Calculated properties

With rev-vdW-DF2, we obtain for Sn$_4$Se$_3$S [Cm] an average distance d$_{avg}$ from Se to the 5 nearest atoms of 2.958 Å and an average distance d$_{avg}$ from S to the 5 nearest atoms of 2.934 Å.